First-principles data

compound & space group & system & functional & result \\
\hline
Hf2ReAg & P4/mmm & - & r²SCAN+rVV10 & energy of formation -0.25 eV/atom \\
ZrMnSi & Pnma & - & r2SCAN & width of the hyperbolic range of photon energy 0.00 eV; chroma C* 3; lightness L* 76; redness a* -2; yellowness b* 2; share of sunlight that a flat surface absorbs 47 % \\
Ca$_{5}$Ga$_{6}$O$_{14}$ & Cmc2$_{1}$ & - & an optimally tuned hybrid (PBE-based, with a spin-orbit correction) & theoretical excess of the least direct gap over the band gap, by the optimally tuned hybrid 0.00 eV \\
ScTa$_{3}$O$_{9}$ & P2$_{1}$/m & - & r2SCAN & lattice thermal conductivity in its best direction at 300 K by the Boltzmann equation in r2SCAN 5.09 W/(m K) \\
Ag$_{2}$MgSiS$_{4}$ & I$\bar{4}$2m & - & r²SCANh & net moment 0.00 μB/atom \\
Ba$_{3}$As$_{4}$O$_{12}$ & Im$\bar{3}$m & - & r2SCAN & energy of formation -1.70 eV/atom \\
pyrochlore Y2Ge2O7 & Fd-3m & - & r2SCAN & electronic permittivity by r2SCAN 4.08 \\
HfMoTc$_{2}$ & Fm$\bar{3}$m & - & r²SCAN, from the Fermi surface & mean plasma frequency 3.92 eV \\
In3AsSe6 & P-1 & - & r²SCAN+rVV10 & density 5.44 g/cm³; energy above competing phases 35 meV/atom; cohesive energy 3.23 eV/atom \\
Ta$_{4}$C$_{3}$(10$\bar{1}$4) & R3m & - & r2SCAN & surface energy 2.75 J/m2 \\
Ca$_{2}$Mo$_{3}$O$_{8}$ & P$\bar{1}$ & - & r²SCAN+U & density 4.72 g/cm³; energy above competing phases 46 meV/atom \\
AlSiTe & R-3m & - & HSE06 & volume 28.8 Å³/atom \\
NbTe5 & Cmcm & - & vdW-DF3-opt2 & volume 30.7 Å³/atom \\
Ag2ZnSnTe4 & I-4 & - & Boltzmann equation in r²SCAN & share of the lattice thermal conductivity that is tunnelling between modes at 300 K by the Boltzmann equation in r2SCAN 4.63 %; ratio of the best direction's lattice thermal conductivity to the worst's at 300 K by the Boltzmann equation in r2SCAN 1.02; lattice thermal conductivity in its worst direction at 300 K by the Boltzmann equation in r2SCAN 1.70 W/(m K); mean width of the phonons, as a share of their frequency, at 300 K by the Boltzmann equation in r2SCAN 3.87 %; mean lattice thermal conductivity at 300 K by the Boltzmann equation in r2SCAN 1.72 W/(m K) \\
Tm$_{4}$NiAl(2 1 1) & F$\bar{4}$3m & spin-restricted & r2SCAN & surface energy 1.35 J/m2 \\
Ag$_{2}$InAlSe$_{4}$ & I$\bar{4}$ & - & DD-r²SCANH with spin-orbit coupling & theoretical band gap 1.84 eV \\